Computed values

We ran DFT (r2SCAN) on the W(Si) defect in cubic calcium metasilicate perovskite in Pm3̄m (site fraction 1/8) (remark: doubtful: the run may have ended in a false, metastable or unconverged electronic or spin state) and found that its computed largest gap near E_F is 2.839 eV and its computed gap between the highest occupied and lowest unoccupied levels is 0.000 eV.
When a neutral Li interstitial in AuGa5Te8 in P-42m (28-atom cell, from the pure elements) is calculated with optB88-vdW (remark: doubtful: it includes the strain energy of another functional's geometry), the ΔE_f is -0.6 eV.
When orthorhombic Mg₃PdCu in Cmcm is calculated with DFT (PBEsol), the D(E) averaged from about 0.2 eV below to about 0.2 eV above E_F is 0.340 states/eV per atom, the Hill shear modulus is 31.31 GPa, the E_Hill is 81.23 GPa, the Poisson's ratio (Voigt–Reuss–Hill average) is 0.297, the longitudinal wave velocity of the polycrystalline aggregate is 4.736 km s⁻¹ and the transverse wave speed c_T in a polycrystalline solid is 2.545 km s⁻¹.
We ran DFT (r2SCAN) on Sn substituting for Ru in Ti4RuAlN2 in P-6m2 (1 in 4) and found that its a is 2.972 Å, its c is 13.45 Å, its average distance from the dopant site to its 12 nearest neighbors is 2.882 Å and its lattice volume change on a per-atom basis is 2.068 %.